First-principles data

* Mg<sub>4</sub>Se<sub>7</sub>O [R3]: r2SCAN density 4.406 g/cm³, mean distance to the nearest neighbour 2.268 Å, lattice constant a 8.954 Å, lattice constant c 10.85 Å, mean distance from O to its nearest neighbour 1.956 Å, mean distance from Se to its nearest neighbour 2.319 Å
* W<sub>3</sub>Zn<sub>2</sub>CdGa<sub>6</sub> [Fmmm]: r2SCAN density 11.09 g/cm³, mean distance to the nearest neighbour 2.652 Å, lattice constant a 5.390 Å, lattice constant b 8.352 Å, lattice constant c 16.14 Å, mean distance from the Ga site to its 12 nearest neighbours 2.781 Å
* Pb3GeSe4 [P4/mmm]: r2SCAN density 7.520 g/cm³, mean distance to the nearest neighbour 2.942 Å, lattice constant a 4.291 Å, lattice constant c 12.11 Å, mean distance from the Ge site to its 6 nearest neighbours 2.976 Å
* CaZrF<sub>6</sub> [R-3]: r2SCAN density 2.624 g/cm³, mean distance to the nearest neighbour 2.045 Å, lattice constant a 6.032 Å, lattice constant c 14.78 Å, mean distance from the Zr site to its 6 nearest neighbours 2.015 Å
* NbCo<sub>2</sub>B<sub>4</sub> [Immm]: r2SCAN density 7.191 g/cm³, mean distance to the nearest neighbour 1.930 Å, lattice constant a 3.032 Å, lattice constant b 3.121 Å, lattice constant c 12.40 Å, mean distance from the Nb site to its 12 nearest neighbours 2.398 Å
* TiAl<sub>2</sub>Si [I4/mmm]: PBEsol density 3.663 g/cm³, mean distance to the nearest neighbour 2.624 Å, lattice constant a 3.711 Å, lattice constant c 8.551 Å, mean distance from the Ti site to its 12 nearest neighbours 2.762 Å
* ordered Sc<sub>3</sub>Al<sub>0.5</sub>Ga<sub>0.5</sub>N [Fm-3m]: r2SCAN density 3.880 g/cm³, mean distance to the nearest neighbour 2.375 Å, lattice constant a 8.773 Å, mean distance from Ga to its 12 nearest neighbours 3.102 Å, mean distance from Al to its 12 nearest neighbours 3.102 Å
* LiTlInNbTe<sub>4</sub> [I222]: r2SCAN density 5.842 g/cm³, mean distance to the nearest neighbour 2.880 Å, lattice constant a 7.110 Å, lattice constant b 8.528 Å, lattice constant c 8.715 Å, mean distance from the Li site to its 14 nearest neighbours 3.794 Å
* Sc<sub>6</sub>Sb<sub>2</sub>PS<sub>3</sub> [C2/m]: r2SCAN density 4.337 g/cm³, mean distance to the nearest neighbour 2.664 Å, lattice constant a 6.716 Å, lattice constant b 11.60 Å, lattice constant c 6.682 Å, β of the conventional cell 109.6 °
* BaZn<sub>2</sub>Al [R-3m]: r2SCAN density 4.882 g/cm³, mean distance to the nearest neighbour 2.833 Å, lattice constant a 4.417 Å, lattice constant c 17.82 Å, mean distance from the Zn site to its 6 nearest neighbours 2.688 Å
* CaLaNi<sub>2</sub>As<sub>2</sub> [P-3m1]: r2SCAN density 6.204 g/cm³, mean distance to the nearest neighbour 2.607 Å, lattice constant a 4.075 Å, lattice constant c 8.304 Å, mean distance from the Ni site to its 3 nearest neighbours 2.354 Å
* ordered Sc<sub>0.25</sub>In<sub>0.25</sub>Ga<sub>0.5</sub>N [Cm]: HSE06 density 6.871 g/cm³, mean distance to the nearest neighbour 2.120 Å, lattice constant a 10.28 Å, lattice constant b 3.115 Å, lattice constant c 5.442 Å, β of the conventional cell 99.79 °
* Mg<sub>4</sub>SnSe<sub>5</sub> [Immm]: r2SCAN density 4.593 g/cm³, mean distance to the nearest neighbour 2.744 Å, lattice constant a 3.926 Å, lattice constant b 5.674 Å, lattice constant c 19.83 Å, mean distance from the Se site to its 6 nearest neighbours 2.808 Å
* 2H-AgGaO<sub>2</sub> [P6<sub>3</sub>/mmc]: r2SCAN density 7.233 g/cm³, mean distance to the nearest neighbour 2.024 Å, lattice constant a 2.991 Å, lattice constant c 12.43 Å, mean distance from Ga to its 6 nearest neighbours 1.998 Å
* Hf2TiRu3Al6 [Imm2]: PBEsol density 7.998 g/cm³, mean distance to the nearest neighbour 2.640 Å, lattice constant a 4.380 Å, lattice constant b 13.14 Å, lattice constant c 6.278 Å, mean distance from Ti to its 8 nearest neighbours 2.614 Å
* Mo4Al3Pt [Cmm2]: r2SCAN density 9.014 g/cm³, mean distance to the nearest neighbour 2.627 Å, lattice constant a 5.394 Å, lattice constant b 9.074 Å, lattice constant c 4.967 Å, mean distance from the Al site to its 12 nearest neighbours 2.784 Å